Compound & Space group & Method & Mean atomic volume [Å³/atom] \\
\hline
Hf2MoAu & P4/mmm & r2SCAN meta-GGA & 18.7 \\